DFT results

formula  symmetry  system  theory  remark  result
Ir₂NiCuAl₂  P4mm  -  DFT (LDA)  -  density of states within about 0.4 eV of the Fermi level 0.543 states/eV per atom
Ni₆Ag₂SnPb₁₁  Pm  -  AM05  -  density of states within about 0.4 eV of the Fermi level 0.509 states/eV per atom
B₃Al₅As₃Bi₅  R3m  -  hybrid DFT (HSE06)  -  density of states within about 0.4 eV of the Fermi level 0.061 states/eV per atom
C4N5S3  P-1  +1% uniaxial strain along [010]  DFT (LDA)  -  density of states within about 0.4 eV of the Fermi level 0.186 states/eV per atom
Ta₆NbWC₄N₄  Fmm2  under uniaxial strain of +2% in the [010] direction  HSE12  -  density of states within about 0.4 eV of the Fermi level 0.311 states/eV per atom
Ti₃Ru₄Ge₄  Immm  in the unit cell of Hf₃Ru₄Ge₄  DFT-PBEsol  -  density of states within about 0.4 eV of the Fermi level 0.859 states/eV per atom
NbMn₈Fe₃  P3m1  in the unit cell of NbMn₈Ru₃  DFT-PBEsol  doubtful  density of states within about 0.4 eV of the Fermi level 1.341 states/eV per atom; spin polarisation near the Fermi level -8.67 %; largest spin moment on one atom 2.210 μB
Sc₂Ni₉Ga  P4/mmm  +2.4% biaxial strain in (001), no Poisson relaxation  DFT-PBEsol  doubtful: the run may have ended in a false, metastable or unconverged electronic or spin state  density of states within about 0.4 eV of the Fermi level 1.148 states/eV per atom; largest spin moment on one atom 0.000 μB; energy relative to the unstrained cell 16.35 meV/atom; mean in-plane stress, positive in tension 7.972 GPa
Y₃InN₂  P6₃/mmc  under 12 GPa pressure  DFT (r2SCAN)  -  density of states within about 0.4 eV of the Fermi level 0.315 states/eV per atom
Cu₆SnO₈  Fm3̄m  -  MGGAC  -  density of states within about 0.4 eV of the Fermi level 0.437 states/eV per atom
W₅MoN₆  P3m1  (0001)-plane biaxial strain: +1%  hybrid DFT (HSE06)  -  density of states within about 0.4 eV of the Fermi level 0.566 states/eV per atom
HfZrV₆Ge₄  Amm2  (001)-plane biaxial strain: +1.2%  mBEEF  doubtful: the average over energy may be far from the value at the Fermi level itself, and can even change the other way  density of states within about 0.4 eV of the Fermi level 0.501 states/eV per atom